compound, system, method, remark, result
silicon vacancy close to the Si(001)/HfO2 interface, "4.6 Å into the Si from interface 1, the upper (001) face of Si against HfO2, at a site bonded to 4 Si", DFT-HSE06, one site in one model; the defect moves or rebonds away from this site; this method missed its lab check, "a_iso (29Si, atom with the most spin, q = -1) -304.3 MHz"
reaction H2* → 2 H* on Ru(0001) precovered with 1.9 dmbd per nm², "1.59 nm² cell, dmbd: 2,3-dimethylbutadiene", RPBE//rev-vdW-DF2, an adsorbed state may be short-lived, forward activation barrier from the adsorbed reactant 0.01 eV
Pca2_1 ZrO2 (011) slab in vacuum (8 cation layers), "polar axis c, at -1.5% biaxial strain, bare, faces named by its polarization as cut", r2SCAN+rVV10, "this method missed its lab check; the film left that phase as it relaxed, and what it became depends on the search", percent change in the distance between cation planes 1 and 2 with respect to the bulk (counting from the positively polarized surface) -34.8 %; percent change in the distance between cation planes 2 and 3 with respect to the bulk (counting from the positively polarized surface) 37.4 %; percent change in the distance between cation planes 3 and 4 with respect to the bulk (counting from the positively polarized surface) -26.4 %; percent change in the distance between cation planes 4 and 5 with respect to the bulk (counting from the positively polarized surface) 31.6 %; percent change in the distance between cation planes 5 and 6 with respect to the bulk (counting from the positively polarized surface) -26.5 %; percent change in the distance between cation planes 6 and 7 with respect to the bulk (counting from the positively polarized surface) 37.4 %
"methylated a-SiO2 slab modeling SiOCH, bearing 2.8 Si-CH3 groups and 1.4 OH groups per nm²", "reaction O-H* + Ru(dmbd)(CO)3 → O-Ru(CO)3(dmbd·H)* (Ru(dmbd)(CO)3 = tricarbonyl(2,3-dimethylbutadiene)ruthenium) at a full inhibitor layer of bis(dimethylamino)dimethylsilane (bound by SiMe2(NMe2)2 + H* → SiC4H12N* + C2H7N; 0.7 per nm²), 1.45 nm² cell", rev-vdW-DF2//r2SCAN+rVV10, not checked against measurements; one patch of a glass that a learned potential made; the slab may have a lower form, "ΔETS (vs. separated reactants) 2.66 eV; barrier height measured from the adsorbed state 3.19 eV; ETS(inhibited) − ETS(uninhibited), each at its best site 2.06 eV; energy change of reaction from isolated reactants to adsorbed products 1.98 eV"
near-interface N_O plus F in an a-Al2O3/a-InGaZnO4 stack, 0.2 Å into the amorphous InGaZnO4 from interface 1, DFT-r2SCAN, one site in one model; includes a wider rearrangement of the stack; its depth differs with its charge; not checked against measurements, "binding energy of F relative to interstitial F at 6.3 Å into the amorphous InGaZnO4, positive for bound, EF at the a-InGaZnO4 VBM 2.62 eV; Eb(F) referenced to F interstitial 6.3 Å inside a-InGaZnO4, bound > 0, EF = midgap of a-InGaZnO4 2.64 eV; binding energy (positive if bound) relative to interstitial F 6.3 Å into the amorphous InGaZnO4, Fermi level at the CBM of amorphous InGaZnO4 0.16 eV"
the gas-phase dissociative ionization e⁻ + HfCl3(dmp) → HfCl3⁺ + dmp + 2 e⁻, dmp: 3-dimethylaminopropyl, r2SCAN-D4//ωB97X-D3(BJ), not checked against measurements, thermochemical threshold at 0 K 11.65 eV
a free-standing (112) film of 8 cation layers cut from tetragonal (P42/nmc) HfO2, "indexed on a 3.6 × 3.6 × 5.2 Å cell, with 1 × (3 O replaced by 2 N) on each face per 36 Å² cell", one-shot HSE06 on r2SCAN+rVV10 orbitals and geometries, "not checked against measurements; the film left that phase as it relaxed, and what it became depends on the search", "slab excess energy over the bulk crystal and isolated NH3 and H2O at 0 K, divided by the combined area of both faces 3.052 J/m2; excess energy over the bulk monoclinic (P21/c) polymorph and free NH3 and H2O molecules at 0 K 1021.4 meV per cation; reaction energy ΔE of the bare slab with NH3, giving off H2O, per 3 O removed and 2 N incorporated (ΔE < 0 favourable) 3.085 eV"
wurtzite GaN with B on 16.7% of the cation sites, "(0001) film at +2% biaxial strain, one quasi-random Ga40B8N48 cell, lowest unconstrained path found for polarization reversal in 48 formula units", DFT (LDA), not checked against measurements, energy barrier for polarization reversal 100.7 meV per formula unit